According to DFT (r2SCAN), Mg4Au2Ga5 [P2/m] has an energy of formation of -0.26 eV per atom.